First-principles data

With r2SCAN on r2SCAN+rVV10 geometries, we obtain for a surface Ga atom (bonded to 3 O, and to O of the adsorbate; 2.0 Å below the adsorbate-free surface's top heavy atom) beside intact adsorbed CO2 on bare a-InGaZnO₄ (adsorbate coverage of 0.86 per nm²) (remark: one small patch, and a learned potential made the glass; a bond of the surface opens) a Ga Bader charge (ground state) of 1.88 e and a Q_Bader of Ga (final state, incl. core-hole charge) of 2.26 e.
With r2SCAN, we obtain for the C-C pair (C_O–C_O) in monoclinic gallium sesquioxide (charge state +2, at the O site coordinated by 3 Ga at 1.84–1.94 Å) (remark: leaves out electrons in basins with no nucleus) a Ga Bader charge (mean of 2 atoms, 3.4 Å from defect centre) of 1.94 e, a Bader charge of one O atom 3.5 Å from the defect center of -1.29 e, a Bader charge of one O atom 3.6 Å from the defect center of -1.29 e, a Bader charge of one O atom 3.7 Å from the defect center of -1.29 e and a Bader charge of one O atom 4.2 Å from the defect center of -1.29 e.
With r2SCAN, we obtain for the vacancy-P pair (V_N–P_N) in gallium mononitride (GaN) (defect charge of -1) a Bader charge of one Ga atom 1.4 Å from the defect center of 0.91 e, a Ga Bader charge (mean of 2 atoms, 2.3 Å from defect centre) of 1.08 e, a Bader charge of one Ga atom 2.4 Å from the defect center of 1.43 e, a N Bader charge (mean of 4 atoms, 2.9 Å from defect centre) of -1.61 e, a Bader charge of one Ga atom 3.1 Å from the defect center of 1.10 e and a Ga Bader charge (mean of 2 atoms, 3.3 Å from defect centre) of 1.42 e.
With r2SCAN on r2SCAN+rVV10 geometries, we obtain for a surface Ga atom (bonded to 3 As, and to C of the adsorbate; 0.1 Å below the adsorbate-free surface's top heavy atom) beside reacted InMe3 (split into C2H6In (on As) and CH3 (on Ga)) on clean GaAs(110) (adsorbate coverage of 0.74 per nm²) (remark: other products may be lower) a Ga Bader charge (ground state) of 0.89 e and a Q_Bader of Ga (final state, incl. core-hole charge) of 0.89 e.